Simulation summary

| Crystal | Space group | Functional | Average distance d_avg from Fe to the 6 nearest atoms [Å] | Average distance d_avg from Ti to the 6 nearest atoms [Å] |
|---|---|---|---|---|
| Ti2FeNi3O8 | No. 12 | GGA-PBEsol | 2.022 | 1.976 |